DFT results

the aqueous cleavage of the Si-H bond of Si(CH3)3-H (a cluster model of hydrogen-rich SiC or SiCO) by OH⁻, 3 further explicit waters, etchant at 1 mol/L, associative path
functional: B3LYP-D4/C-PCM
remark: this method missed its lab check
Gibbs free energy at 25 °C of the upper point relative to the lower point (points taken from the ωB97M-V barrier): 98.2 kJ mol⁻¹

Si-Ge bond breaking by F⁻(aq) in SiGe modeled as a Si(OH)3-Ge(SiH3)3 cluster, associative attack at 1 molar etchant, with 3 more water molecules included explicitly
functional: B3LYP-D4/C-PCM
remark: this method missed its lab check; ωB97M-V's barriers for Ge and SiGe are far above those from measured etch rates
Gibbs free energy at 25 °C of the upper point relative to the lower point (points taken from the ωB97M-V barrier): 51.9 kJ mol⁻¹

Zr–N bond breaking by OH⁻(aq) in the ZrF3-NHZr(OH)3 cluster model of an oxidized Zr nitride surface, 3 more waters included explicitly, 1 mol dm⁻³ etchant, proceeds by hydrolysis
functional: B3LYP-D4/C-PCM
remark: this method missed its lab check; the metal has fewer neighbors than in many solids, so may react far more easily than its film; the metal may hold too few waters; ωB97M-V's barriers on metals are below measured ones; forms with a further bridge, which can be much lower, were left out
Gibbs free energy at 25 °C of the upper point relative to the lower point (points taken from the ωB97M-V barrier): 72.8 kJ mol⁻¹

oxidation of the Ge–Si bond in GeH(OH)2-SiH3 (a cluster model of SiGe) by aqueous H2O2 in the presence of HCl, microsolvated by 3 additional waters, 1 M etchant with its components preassociated, oxidation via a stepwise route
functional: B3LYP-D4/C-PCM
remark: this method missed its lab check; ωB97M-V's barriers for Ge and SiGe are far above those from measured etch rates
Gibbs free energy at 25 °C of the upper point relative to the lower point (points taken from the ωB97M-V barrier): 41.4 kJ mol⁻¹

HF-mediated aqueous cleavage of the Si-O bond, deposited-SiO2 cluster model Si(OH)3-OC2H5, associative attack at 1 molar etchant, with 3 more water molecules included explicitly
functional: B3LYP-D4/C-PCM
remark: this method missed its lab check
Gibbs free energy at 25 °C of the upper point relative to the lower point (points taken from the ωB97M-V barrier): 70.0 kJ mol⁻¹

the aqueous cleavage of the Si-Si bond of SiH3-SiH3 (a cluster model of silicon) by F⁻, 4 further explicit waters, etchant at 1 mol/L, associative path
functional: B3LYP-D4/C-PCM
remark: this method missed its lab check; rough, as its top isn't a saddle
Gibbs free energy at 25 °C of the upper point relative to the lower point (points taken from the ωB97M-V barrier): 108.0 kJ mol⁻¹

HF2⁻-mediated Si–O bond scission in the SiO2 model cluster Si(OH)2F-OSiH3 in water, associative path, 1 extra explicit water, 1 M etchant
functional: B3LYP-D4/C-PCM
remark: this method missed its lab check; with so few waters the barrier may be far off
Gibbs free energy at 25 °C of the upper point relative to the lower point (points taken from the ωB97M-V barrier): 51.0 kJ mol⁻¹

water-induced Si–Si bond scission in the SiH(SiH3)2-SiH3 cluster model of silicon in aqueous solution, no further explicit solvent waters, etchant at 1 M, direct pathway, no adduct
functional: B3LYP-D4/C-PCM
remark: this method missed its lab check
Gibbs free energy at 25 °C of the upper point relative to the lower point (points taken from the ωB97M-V barrier): 193.0 kJ mol⁻¹

HF2⁻-mediated Sn–O bond scission in the SnO2 model cluster SnF3-OSn(OH)3 in water, extra explicit waters: 3, etchant: 1 M, path: new group binds to the metal first
functional: B3LYP-D4/C-PCM
remark: this method missed its lab check; the metal has fewer neighbors than in many solids, so may react far more easily than its film; the metal may hold too few waters; ωB97M-V's barriers on metals are below measured ones; forms with a further bridge, which can be much lower, were left out
Gibbs free energy at 25 °C of the upper point relative to the lower point (points taken from the ωB97M-V barrier): 85.5 kJ mol⁻¹

NH2O⁻-mediated Si–Ge bond scission in the SiGe model cluster SiH(GeH3)2-GeH3 in water, associative attack at 1 molar etchant, with 3 more water molecules included explicitly
functional: B3LYP-D4/C-PCM
remark: this method missed its lab check; ωB97M-V's barriers for Ge and SiGe are far above those from measured etch rates
Gibbs free energy at 25 °C of the upper point relative to the lower point (points taken from the ωB97M-V barrier): 73.0 kJ mol⁻¹

Si–O bond cleavage in Si(GeH3)3-OH (a cluster model of SiGe) by HF in aqueous solution, associative attack at 1 molar etchant, with 3 more water molecules included explicitly
functional: B3LYP-D4/C-PCM
remark: this method missed its lab check
Gibbs free energy at 25 °C of the upper point relative to the lower point (points taken from the ωB97M-V barrier): 70.4 kJ mol⁻¹

HF2⁻-driven scission of the Si–P bond of SiF3–PH2, a cluster model of P-doped silicon, in aqueous solution, associative attack at 1 molar etchant, with 3 more water molecules included explicitly
functional: B3LYP-D4/C-PCM
remark: this method missed its lab check; rough, as its top isn't a saddle
Gibbs free energy at 25 °C of the upper point relative to the lower point (points taken from the ωB97M-V barrier): 33.1 kJ mol⁻¹